Calculated properties

Formula & Symmetry & System & Theory & Mean distance to the nearest neighbour [Å] & Distance between the film's outermost nuclei [Å] & Shortest distance between two atoms [Å] \\
\hline
BaMg2Ag2Ga2 & R-3m & (10-11) surface, 7.8 Å film & DFT (r2SCAN) & 2.767 & 7.300 & 2.571 \\
ordered Sc$_{0.5}$Al$_{0.5}$N & P4/nmm & (110) facet, film 10.8 angstroms in thickness & hybrid DFT (HSE06) & 2.012 & 8.778 & 1.897 \\
V$_4$CrMn & P4/mmm & (110) facet, film 8.1 angstroms in thickness & DFT (r2SCAN) & 2.397 & 6.027 & 2.338 \\
YTaGe & P4/nmm & (100) facet, film 8.0 angstroms in thickness & DFT (r2SCAN) & 2.794 & 6.207 & 2.688 \\